We ran DFT (r2SCAN) on Ta$_{4}$W$_{2}$Mo$_{3}$ in P$\bar{3}$m1, #164 and found that its G is 92 GPa and its modulus of elasticity is 246 GPa.
When TiCoNi$_{2}$ in Amm2, #38 is calculated with DFT-PBEsol, the G is 107 GPa and the modulus of elasticity is 275 GPa.
When K$_{4}$GeSe$_{4}$ in P$\bar{4}$3n, #218 is calculated with r2SCAN+rVV10, the G is 10 GPa and the modulus of elasticity is 27 GPa.
When CaSc$_{4}$O$_{6}$ in Cmcm, #63 is calculated with DFT (r2SCAN), the G is 83 GPa and the modulus of elasticity is 213 GPa.
We ran r2SCAN+rVV10 on YAgIn$_{2}$ in I4/mmm, #139 and found that its G is 39 GPa and its modulus of elasticity is 98 GPa.
We ran DFT-PBEsol on Ba$_{5}$SrO$_{6}$ in C2/m, #12 and found that its G is 40 GPa and its modulus of elasticity is 102 GPa.
We ran DFT (r2SCAN) on BaPd$_{3}$Tl$_{2}$ in P6mm, #183 and found that its G is 32 GPa and its modulus of elasticity is 84 GPa.
When β-BaZn$_{2}$As$_{2}$ is calculated with DFT (r2SCAN), the G is 28 GPa and the modulus of elasticity is 71 GPa.